Computed values

r²SCAN run on AgBiS in Pnma finished: energy of formation = -0.1 eV/atom